Computed values

With r2SCAN+rVV10, we obtain for NaI(100) deposited on SiC2N4(100), coincidence cell 2 a work of separation of 0.526 J/m², a shortest distance across of 2.28 Å and an interface dipole of -2.54 eV.
Calculations on rhombohedral Al2O3(0001) deposited on WS2(0001), coincidence cell 2 with r2SCAN+rVV10 yield a work of separation of 0.461 J/m², a shortest distance across of 2.71 Å and an interface dipole of 0.380 eV.
Calculations on CaF2(111) deposited on SrTiN2(001) with r2SCAN+rVV10 yield a work of separation of 0.428 J/m², a shortest distance across of 2.54 Å and an interface dipole of 0.163 eV.
With r2SCAN+rVV10, we obtain for SnSe2(0001) deposited on MgBr2(0001) a work of separation of 0.231 J/m², a shortest distance across of 3.95 Å and an interface dipole of 0.0694 eV.
With r2SCAN+rVV10, we obtain for P-6m2 ZrTe(11-20) on Fm-3m NaCl(100) (remark: this method failed a lab check: work of separation) a work of separation of 0.315 J/m².
Calculations on Ag(110) deposited on CsCl(110) with r2SCAN+rVV10 (remark: this method failed a lab check: work of separation) yield a work of separation of 0.535 J/m².
With r2SCAN+rVV10, we obtain for trigonal Si3N4(10-10) deposited on Cu3TaS4(110) a work of separation of 1.59 J/m², a shortest distance across of 1.98 Å and an interface dipole of 0.0792 eV.
Calculations on GaO2H(100) deposited on AlO2H(100) with r2SCAN+rVV10 yield a work of separation of 1.72 J/m², a shortest distance across of 2.01 Å and an interface dipole of 0.386 eV.